DFT results

1. rhombohedral KNbO<sub>3</sub>: HSE06 calculated least direct gap 4.63 eV
2. LiZnTaO<sub>4</sub> [Imma]: r2SCANh calculated least direct gap 3.77 eV, calculated band gap with spin-orbit coupling 3.57 eV, density 6.90 g/cm³, energy above competing phases 89 meV/atom